| compound | space group | system | functional | remark | result |
|---|---|---|---|---|---|
| V2PtS4Se2 | C2/m, #12 | - | r2SCAN+D3(BJ) | - | atomic volume 19 A^3/atom |
| B5N4As | I-4, #82 | - | PET-MAD-S 1.6+D3(BJ) (machine-learned potential) | without LO-TO splitting | top zone-centre optical mode 1055 cm^-1 |
| Hf3NbN4 | P-6m2, #187 | - | r2SCAN-L | - | atomic volume 11 A^3/atom |
| Sn2PbSSeTe | I4mm | - | GAM | - | computed smallest direct gap 0.703 eV |
| AgInAu2Sn2 | R3m, #160 | - | DFT (PBEsol) | - | computed band gap E_g 0.0 eV |
| VRuSi | I4mm, #107 | - | r2SCAN+D3(BJ)-ATM | - | computed band gap E_g 0.0 eV |
| La4NiPt3Zn2 | Cm | - | r2SCAN meta-GGA | - | DOS within ~0.4 eV of E_F 0.693 states/eV per atom; arithmetic mean of the Voigt and Reuss shear moduli 25.25 GPa; polycrystalline Young's modulus (Hill) 69.36 GPa; maximum zone-centre phonon frequency ω_max of the modelled cell 179.5 cm^-1; formation energy referenced to the Immm phases of La2Ni2Zn and La2Pt2Zn -3.389 meV/atom; Poisson's ratio (Voigt–Reuss–Hill average) 0.373 |
| InGa3PSb3 | P3m1, #156 | - | DFT (PBEsol) | without LO-TO splitting | top zone-centre optical mode 311 cm^-1 |
| HfAuIn | F-43m, #216 | +1% isotropic strain within the (001) plane | HSE06 hybrid DFT | - | computed smallest direct gap 1.113 eV |
| MoAlSi | P3212, #153 | constrained to the TaAlSi lattice | r2SCAN meta-GGA | - | room-temperature resistivity 68 μΩ-cm |
| MgZn4STe4 | I-4 | - | HSE06 hybrid DFT | - | E_f -0.7 eV/atom |
| Ag4Cu4Bi3Sb | P-43m, #215 | - | r2SCAN-L | - | computed band gap E_g 0.0 eV |
| Pd5AuCu2 | I4/mmm, #139 | - | rMS-RPBEl | doubtful: it includes the strain energy of another functional's geometry | E_f -0.1 eV/atom |
| ZnSiPSb | Cc, #9 | -1.5% isotropic strain within the (001) plane | r2SCAN meta-GGA | - | lattice parameter along the a axis 7.975 angstrom; b lattice parameter 7.980 angstrom; c lattice constant 6.827 angstrom; density 4.562 g cm⁻³; average nearest-neighbor distance ⟨d_NN⟩ 2.362 angstrom; minimum first-shell distance around Si 2.273 angstrom |
| KAsTe2 | R3m, #160 | - | DFT (PBEsol) | - | hole effective mass (harmonic mean over directions) 0.729 m_e; arithmetic mean of the Voigt and Reuss shear moduli 18.15 GPa; polycrystalline Young's modulus (Hill) 45.99 GPa; single-crystal elastic constant C11 58.51 GPa; single-crystal elastic constant C12 20.88 GPa |
| Sc3Zr2TiCo6 | Cmmm, #65 | - | r2SCAN meta-GGA | doubtful | atomic volume 16 A^3/atom |